Crystal & Space group & System & Functional & Interatomic distance of the Cu-Cu neighbours stretched most by the load at 12.2% strain in shear [angstrom] & Interatomic distance of the Cu-Cu neighbours stretched most by the load at 13.1% strain in shear [angstrom] & Interatomic distance of the Cu-Cu neighbours stretched most by the load at 14% strain in shear [angstrom] & Interatomic distance of the Cu-Cu neighbours stretched most by the load at 15.8% strain in shear [angstrom] & Interatomic distance of the Cu-Cu neighbours stretched most by the load at 17.5% strain in shear [angstrom] \\
\hline
Cu & Fm-3m & under a constant hydrostatic tension of 2 GPa, in shear on (111) along [11-2], other stresses relaxed, stress and strain counted from the hydrostatic state & r2SCAN meta-GGA & 2.671 & 2.681 & 2.690 & 2.710 & 2.730 \\